DFT results

crystal & symmetry & case & functional & remark & overall ΔE per removed atom [eV] \\
\hline
YF3(010) & - & reaction Y* + 3 F* + 2 Al(CH3)3(g) → Y vacancy + YF(CH3)2(g) + 2 AlF(CH3)2(g) at a top Y atom (originally bonded to 8 F), 1.66 nm² cell & ωB97M-V//r2SCAN+rVV10 & r2SCAN+rVV10 missed its lab check on which materials etch & 7.85 \\
amorphous HfO$_{2}$ with 6.7×10¹⁴ F atoms/cm² & - & reaction Hf* + 4 F* + 3 SiCl4(g) → Hf vacancy + HfFCl3(g) + 3 SiFCl3(g) at a top Hf atom (originally bonded to 5 F and 1 O), periodic surface cell, 1.19 nm² in area & ωB97M-V//r2SCAN+rVV10 & r2SCAN+rVV10 missed its lab check on which materials etch; one patch of a glass that a learned potential made; the surface is metastable, as it has a lower form & 3.48 \\
periodic bulk crystal of LaCl$_{3}$ & P63/m & etch reaction LaCl3(s) + 2 NH3(g) → LaCl3(NH3)2(g) & HSE06-D3(BJ)//r2SCAN+rVV10 & only r2SCAN+rVV10 has a lab check's verdict & 1.35 \\
amorphous AlOF & - & reaction Al* + 3 F* + NH3(g) → Al vacancy + AlF3(NH3)(g) at a top Al atom (originally bonded to 4 F and 2 O), in a rebuilt form of the surface, 1.39 nm² cell & r2SCAN+rVV10 & not checked against measurements; one site of one small amorphous model & 3.71 \\
β-ZrF$_{4}$(100) with one additional formula unit of ZrF$_{4}$ & - & reaction Zr* + 4 F* + 3 Zn(C2H5)2(g) → ZrF(C2H5)3(g) + 3 ZnF(C2H5)(g) at the added Zr atom (originally bonded to 6 F), periodic surface cell, 1.54 nm² in area & ωB97M-V//r2SCAN+rVV10 & r2SCAN+rVV10 missed its lab check on which materials etch & 5.78 \\
SnF$_{4}$(001) slab & - & reaction Sn* + 4 F* + NH3(g) → Sn vacancy + SnF4(NH3)(g) at a top Sn atom (originally bonded to 6 F), periodic surface cell, 1.65 nm² in area & rev-vdW-DF2//r2SCAN+rVV10 & not checked against measurements & 2.07 \\
LaF$_{3}$(0001) slab & - & reaction La* + 3 F* + Sn(acac)2(g) → La vacancy + LaF2(acac)(g) + SnF(acac)(g) at a top La atom (originally bonded to 9 F), periodic surface cell, 1.33 nm² in area & r2SCAN+rVV10 & this method missed its lab check on which materials etch & 5.67 \\
CoCl$_{2}$(10$\bar{1}$4) slab & - & reaction Co* + 2 Cl* + 2 NMe3(g) → Co vacancy + CoCl2(NMe3)2(g) at a top Co atom (originally bonded to 5 Cl), periodic surface cell, 1.49 nm² in area & rev-vdW-DF2//r2SCAN+rVV10 & not checked against measurements & -0.28 \\
α-AlF$_{3}$(01$\bar{1}$2) with an added AlF$_{3}$ monomer & - & reaction Al* + 3 F* + 2 pyridine(g) → AlF3(py)2(g) (py = pyridine) at the added Al atom (originally bonded to 5 F), periodic surface cell, 1.92 nm² in area & rev-vdW-DF2//r2SCAN+rVV10 & not checked against measurements & 0.25 \\
ScF$_{3}$(100) at its fivefold site & - & reaction Sc* + 3 F* + TMEDA(g) → Sc vacancy + ScF3(TMEDA)(g) (TMEDA = tetramethylethylenediamine) at a top Sc atom (originally bonded to 5 F), periodic surface cell, 1.62 nm² in area & HSE06-D3(BJ)//r2SCAN+rVV10 & not checked against measurements; the vacancy's form may be peculiar to r2SCAN+rVV10 & 3.58 \\
δ-phase ZnCl$_{2}$(100) & - & reaction Zn* + 2 Cl* + 2 THF(g) → Zn vacancy + ZnCl2(THF)2(g) at a top Zn atom (originally bonded to 4 Cl), periodic surface cell, 1.82 nm² in area & ωB97M-V//r2SCAN+rVV10 & not checked against measurements & 0.86 \\
fluorinated α-Al$_{2}$O$_{3}$(0001), θ(F) = 15.3 nm⁻² & - & reaction Al* + 3 F* + 3 H2(g) → Al vacancy + AlH3(g) + 3 HF(g) at a top Al atom (originally bonded to 3 O and 3 F), periodic surface cell, 1.37 nm² in area & r2SCAN+rVV10 & this method missed its lab check on which materials etch & 10.20 \\
amorphous-phase HfF$_{4}$ & - & reaction Hf* + 4 F* + 2 Hacac(g) → Hf vacancy + HfF2(acac)2(g) + 2 HF(g) at a top Hf atom (originally bonded to 6 F), periodic surface cell, 1.39 nm² in area & rev-vdW-DF2//r2SCAN+rVV10 & r2SCAN+rVV10 missed its lab check on which materials etch; one site of one small amorphous model & 1.88 \\
MgF$_{2}$(110) slab & - & reaction Mg* + 2 F* + 2 H2(g) → Mg vacancy + MgH2(g) + 2 HF(g) at a top Mg atom (originally bonded to 5 F), periodic surface cell, 1.58 nm² in area & RPBE//r2SCAN+rVV10 & r2SCAN+rVV10 missed its lab check on which materials etch & 7.62 \\
periodic bulk crystal of MgCl$_{2}$ & R-3m & etch reaction MgCl2(s) + 2 pyridine(g) → MgCl2(py)2(g) (py = pyridine) & RPBE//r2SCAN+rVV10 & only r2SCAN+rVV10 has a lab check's verdict & -0.41 \\
InF$_{3}$(01$\bar{1}$2) slab & - & reaction In* + 3 F* + SiH4(g) → In vacancy + InHF2(g) + SiH3F(g) at a top In atom (originally bonded to 6 F), periodic surface cell, 1.17 nm² in area & ωB97M-V//r2SCAN+rVV10 & r2SCAN+rVV10 missed its lab check on which materials etch & 3.76 \\
β-Ga$_{2}$O$_{3}$(010) slab with a fluorinated surface holding 11.6 F per nm² & - & reaction Ga* + 3 F* + Si(CH3)3(OCH3)(g) → Ga vacancy + GaF2(OCH3)(g) + SiF(CH3)3(g) at a top Ga atom (originally bonded to 3 F and 2 O), periodic surface cell, 1.37 nm² in area & HSE06-D3(BJ)//r2SCAN+rVV10 & r2SCAN+rVV10 missed its lab check on which materials etch; the surface is metastable, as it has a lower form & 4.04 \\
fluorine-passivated wurtzite ZnO(10$\bar{1}$0) with 11.9 fluorine atoms per nm² & - & reaction Zn* + 2 F* + HBr(g) → Zn vacancy + ZnFBr(g) + HF(g) at a top Zn atom (originally bonded to 4 F and 1 O), periodic surface cell, 1.34 nm² in area & RPBE//r2SCAN+rVV10 & r2SCAN+rVV10 missed its lab check on which materials etch; the surface is metastable, as it has a lower form & 0.61 \\
periodic bulk crystal of CuCl$_{2}$ & C2/m & etch reaction CuCl2(s) + 2 CH4(g) → Cu(CH3)2(g) + 2 HCl(g) & r2SCAN+rVV10 & - & 5.15 \\
CaF2(111) & - & reaction Ca* + 2 F* + HBr(g) → Ca vacancy + CaFBr(g) + HF(g) at a top Ca atom (originally bonded to 7 F), 1.52 nm² cell & r2SCAN+rVV10 & this method missed its lab check on which materials etch & 6.17 \\
fluorinated bixbyite Y2O3(111), with 3.1 F per nm² & - & reaction Y* + 3 F* + Sn(acac)2(g) → Y vacancy + YF2(acac)(g) + SnF(acac)(g) at a top Y atom (originally bonded to 3 O and 3 F), 1.94 nm² cell & ωB97M-V//r2SCAN+rVV10 & r2SCAN+rVV10 missed its lab check on which materials etch & 7.98 \\
bulk TiO2 & P42/mnm & etch reaction TiO2(s) + 4 CH3COOH(g) → Ti(CH3COO)4(g) + 2 H2O(g) & ωB97M-V//r2SCAN+rVV10 & only r2SCAN+rVV10 has a lab check's verdict & 0.58 \\
NiF2(110) & - & reaction Ni* + 2 F* + 2 HCl(g) → Ni vacancy + NiCl2(g) + 2 HF(g) at a top Ni atom (originally bonded to 5 F), 1.20 nm² cell & HSE06-D3(BJ)//r2SCAN+rVV10 & r2SCAN+rVV10 missed its lab check on which materials etch & 3.96 \\
periodic bulk crystal of HfF$_{4}$ & C2/c & etch reaction HfF4(s) + 3 C2H6(g) → HfF(C2H5)3(g) + 3 HF(g) & RPBE//r2SCAN+rVV10 & only r2SCAN+rVV10 has a lab check's verdict & 7.96 \\
periodic bulk crystal of CaO & Fm-3m & etch reaction CaO(s) + 2 Hacac(g) → Ca(acac)2(g) + H2O(g) & r2SCAN+rVV10 & - & 0.27 \\
ZnF$_{2}$(110) plus one ZnF$_{2}$ unit & - & reaction Zn* + 2 F* + CH4(g) → ZnF(CH3)(g) + HF(g) at the added Zn atom (originally bonded to 5 F), periodic surface cell, 1.65 nm² in area & rev-vdW-DF2//r2SCAN+rVV10 & r2SCAN+rVV10 missed its lab check on which materials etch & 2.34 \\
NiCl$_{2}$(10$\bar{1}$4) slab & - & reaction Ni* + 2 Cl* + pyridine(g) → Ni vacancy + NiCl2(py)(g) (py = pyridine) at a top Ni atom (originally bonded to 5 Cl), periodic surface cell, 1.44 nm² in area & r2SCAN+rVV10 & not checked against measurements & 1.95 \\
amorphous-phase GaF$_{3}$ & - & reaction Ga* + 3 F* + 2 Al(CH3)3(g) → Ga vacancy + GaF(CH3)2(g) + 2 AlF(CH3)2(g) at a top Ga atom (originally bonded to 5 F), periodic surface cell, 1.39 nm² in area & rev-vdW-DF2//r2SCAN+rVV10 & r2SCAN+rVV10 missed its lab check on which materials etch; one site of one small amorphous model & -0.27 \\
CdF$_{2}$(111) slab & - & reaction Cd* + 2 F* + 2 Al(CH3)3(g) → Cd vacancy + Cd(CH3)2(g) + 2 AlF(CH3)2(g) at a top Cd atom (originally bonded to 7 F), periodic surface cell, 1.50 nm² in area & rev-vdW-DF2//r2SCAN+rVV10 & r2SCAN+rVV10 missed its lab check on which materials etch & 0.94 \\